Computed values

transition-state theory on PBEsol predicts that a single Fe adatom at an A step (with a square microfacet) of Pd(111) (remark: the same calculation in r2SCAN+rVV10 missed its lab check on barriers; the adatom is metastable, as it's lower once it enters or rearranges the surface) has a terrace hopping rate per path at 25 °C of 1.5e+10 s⁻¹, a terrace hopping rate per path at 100 °C of 4.4e+10 s⁻¹ and a terrace hopping rate per path at 250 °C of 1.5e+11 s⁻¹.
HSE gives H_i in the interface region of Al2O3 on In-terminated InP(001) (1.7 Å into the InP from interface 2, the lower cation-terminated (001) face of InP against Al2O3, bonded to 1 P at charge +1, bonded to 1 P at charge -1) (remark: one site in one model; its depth differs with its charge) a net spin magnetic moment in charge state -1 of 0.00 Bohr magnetons, a distance from the H atom to its nearest bonded neighbor, P, in the -1 charge state of 1.424 Å and an IAO charge on the hydrogen atom (q = -1) of -0.01 e.
HSE predicts that Ca on Hf's site next to interstitial Cu in monoclinic HfO2 in P21/c (charge 0, spin 1/2, about C1 symmetry, nucleus: Hf with 7 O at 2.00 to 2.27 Å, 3.74 Å from the atom with the most spin) has an atomic spin population (Voronoi partitioning) of 0.003 electrons and a d contribution to the site's PAW-sphere spin magnetisation of 0.002 electrons.
RPBE//r²SCAN+rVV10 gives the reaction H2S(g) → S(surface) + H2(g) on rearranged form of bare C54-TiSi2(001), after adsorbing 7.7 S per nm² (periodic surface cell, 1.57 nm² in area) (remark: not checked against measurements; a rebuilt layer, which a real surface needn't reach) an average reaction energy from zero to this coverage of -1.22 eV.
HSE gives the nitrogen-oxygen pair (NC–OC) in diamond (carbon) (charge 0, spin 1/2, about Cs symmetry, nucleus: C with 4 C at 1.49 to 1.55 Å, 1.49 Å from the atom with the most spin) a smallest-magnitude principal value of the ¹³C hyperfine tensor of -21.5 MHz, an intermediate-magnitude principal value of the ¹³C hyperfine tensor of -23.5 MHz, a ¹³C hyperfine principal value A_zz (largest in magnitude) of -24.8 MHz and a core-polarization correction to the ¹³C Fermi-contact hyperfine coupling of 3.45 MHz.
harmonic transition-state theory on optB88-vdW//rev-vdW-DF2 gives the reaction Zr(cyclo[CCHCHCHCH])(Cp)* → Zr(Cp)* + cyclo[CCHCHCHCH]* on Al-terminated D023-ZrAl3(110) (remark: the same calculation in rev-vdW-DF2 missed its lab check on barriers) a base-10 logarithm of the per-site reverse rate constant in s⁻¹ at 300 °C and unit coverages of 6.0.
DD-PBE0 on HSE06 geometries predicts that the iron-phosphorus pair (FeGa–PN) in alpha-gallium nitride (charge -1, spin 2, about Cs symmetry, nucleus: P with 3 Ga at 2.20 Å and 1 Fe at 2.25 Å, part of the defect, 2.25 Å from the atom with the most spin) has an atomic spin population (Voronoi partitioning) of 0.068 electrons.
r²SCAN ΔSCF on r²SCAN+rVV10 geometries predicts that a C atom (in C9H17N2Zr; bonded to 3 H and N; one of 4 alike) of the adsorbed product of the step O-H* + ZrCp(NMe2)3 → O-Zr(C5H5)(NMe2)2* + HNMe2 on (0001)-oriented wurtzite-phase ZnO, surface-hydroxylated to 5.6 bridging OH groups/nm² (adsorption density 0.92 nm⁻²) (remark: not checked against measurements; the slab has an unscreened polarization field; the product may have lower forms) has a C 1s core-level shift relative to C bonded to 3 H and N in gas-phase ZrCp(NMe2)3 of -2.59 eV, an initial-state part of the C 1s shift (relative to C bonded to 3 H and N in gaseous ZrCp(NMe2)3) of -1.36 eV and a screening contribution to the C 1s CLS vs. C bonded to 3 H and N in gas-phase cyclopentadienyl tris(dimethylamido)zirconium of -1.23 eV.